| Crystal | Symmetry | System | Method | Result |
|---|---|---|---|---|
| Zr₃Ag₄Zn₂(010) slab | Cccm, #66 | - | r2SCAN+rVV10 | WF 4.6 eV |
| BaRhSn | Pnma, #62 | - | r2SCAN | density 7.72 g/cm^3; formation energy with respect to competing phases 99 meV/atom; cohesive energy E_c 4.16 eV atom⁻¹; electronic DOS g(E_F) 0.70 per eV per atom |
| Lu₄Ni₂C₅(111) slab | Pmm2, #25 | no spin | r2SCAN | surface energy per unit area 1.5 J m-2 |
| CrP₂O₇ | P2₁, #4 | temperature: 300 | Boltzmann equation in the hybrid HSE06 | average phonon linewidth-to-frequency ratio at room temperature from the Boltzmann transport equation with HSE06 1.49 %; coherence (tunnelling) conductivity normalised to total κ_L at room temperature (HSE06 + BTE) 7.02 % |